DFT results

## reaction Ru(cymene)(tmm)* → Ru(cyclo[C(C(CH3)2)CHCHC(CH3)CHCH])(tmm)* + H* on Ru(0001) precovered with 1.9 tmm per nm², 1.59 nm² cell, cymene: p-cymene, tmm: trimethylenemethane
harmonic transition-state theory on optB88-vdW//rev-vdW-DF2 results
remark: the same calculation in rev-vdW-DF2 missed its lab check on clean surfaces' barriers; the barrier may be too high, as the path starts above the reactants' lowest state; any barrier to entering the layer is left out; may be too fast, as any rise to the separated fragments isn't counted
base-10 logarithm of the reaction probability per incident gas molecule at 300 °C, if not blocked by the layer: -5.9